r2SCAN meta-GGA predicts that lithium silver vanadium oxide (LiAg2VO4) in No. 82 has a total magnetic moment per atom of 0.00 Bohr magnetons per atom.

r²SCAN+rVV10 predicts that lanthanum gold sulfide (LaAuS) in No. 142 has a total magnetic moment per atom of 0.00 Bohr magnetons per atom.